{"compound": "TlAuH₂F₈", "space_group": "#2", "method": "r²SCAN+rVV10", "electron effective mass parallel to the layers [m₀]": 0.68, "me* (DOS) [m₀]": 0.68, "NC (300 K) [cm⁻³]": 1.4e+19, "energy separation to the next conduction band [eV]": 1.41, "effective mass of holes [m₀]": 2.0, "hole effective mass parallel to the layers [m₀]": 1.6}
{"compound": "La₂FeCo", "space_group": "#160", "method": "r²SCAN + SOC", "magnetization due to electron spin [T]": 0.38}